KCuZrTe₃ in Cmcm
functional: r2SCAN+rVV10
magnetic moment: 0.00 μB/atom